DFT results

r²SCAN+D3(BJ)-ATM predicts that Li3H3I2ClBr3 [Cm] (+0.5% biaxial strain in the (001) plane) has a calculated band gap of 4.40 eV.
optB88-vdW+U predicts that corundum V2O3 (-3% biaxial strain in the (10-10) plane, other dimensions held) has a net magnetic moment of 0.80 μB per atom.
r2SCAN meta-GGA predicts that GdOBr [P4/nmm] has a lowest optical phonon at the zone centre (negative if imaginary) of -181.6 cm⁻¹.
r2SCAN meta-GGA predicts that Nb2TaMo [Fm-3m] has a density of states within about 0.2 eV of the Fermi level of 1.063 states/eV per atom, a mean Fermi velocity of 6.051 10⁵ m/s, a Drude plasma energy (mean over directions) of 8.501 eV and a resistivity times mean free path, ρλ (mean over directions) of 4.975 10⁻¹⁶ Ω m².